When BeN2Sr2 (#139) is calculated with AFQMC on the volume (with the RPA's size correction), the bulk modulus by AFQMC is 74.9 GPa, the volume by AFQMC is 17.17 Å³ per atom and the correction by AFQMC to the volume is -0.3 %. When BeMgSe2 (#122) is calculated with AFQMC on the volume (with the RPA's size correction), the bulk modulus by AFQMC is 65.6 GPa, the volume by AFQMC is 21.05 Å³ per atom and the correction by AFQMC to the volume is -1.4 %. We ran AFQMC on the volume (with the RPA's size correction) on CaN2Zn2 (#164) and found that its bulk modulus by AFQMC is 140 GPa, its volume by AFQMC is 12.35 Å³ per atom and its correction by AFQMC to the volume is 1.8 %. When CuBe2GaSe4 (I-42m) is calculated with AFQMC on the volume (with the RPA's size correction), the bulk modulus by AFQMC is 80.2 GPa, the volume by AFQMC is 19.19 Å³ per atom and the correction by AFQMC to the volume is -1.1 %. We ran AFQMC on the volume (with the RPA's size correction) on InSe2Y (#166) and found that its bulk modulus by AFQMC is 45.6 GPa, its volume by AFQMC is 28.05 Å³ per atom and its correction by AFQMC to the volume is 0.1 %. We ran AFQMC on the volume (with the RPA's size correction) on anti-K2NiF4-type Ca4OP2 and found that its bulk modulus by AFQMC is 65.4 GPa, its volume by AFQMC is 21.62 Å³ per atom and its correction by AFQMC to the volume is 0.0 %. We ran AFQMC on the volume (with the RPA's size correction) on Cu2GaBS4 (I-4) and found that its bulk modulus by AFQMC is 95.2 GPa, its volume by AFQMC is 16.30 Å³ per atom and its correction by AFQMC to the volume is 1.3 %.